Cd$_2$ZnSe$_3$ [Imm2] by DFT (PBE) => electron effective mass 0.06 m0
perovskite MgGeO3 [Pnma] by DFT (PBEsol) => electron effective mass 0.38 m0
Sr$_2$MgB$_2$O$_6$ [C2/m], under biaxial strain of -1.5% in the (010) plane by DFT (PBE) => electron effective mass 0.55 m0
PbGeTi2O6 [I4mm] by MS2 (remark: doubtful) => electron effective mass 1.31 m0
Hf$_3$N$_2$O$_3$ [Cmcm], +0.75% uniaxial deformation along [001] by rev-vdW-DF2 => electron effective mass 0.92 m0
ScInSiGeO$_7$ [P1], under biaxial strain of +2.4% in the (001) plane by DFT (PBEsol) => electron effective mass 0.42 m0
ordered In$_{0.75}$Ga$_{0.25}$S, isolated sheet, biaxial in-plane strain ε = -0.5% by DFT (PBE) => electron effective mass 0.26 m0
K$_2$CuAs [Cmcm], at p = 1.5 GPa by optB88-vdW => electron effective mass 0.39 m0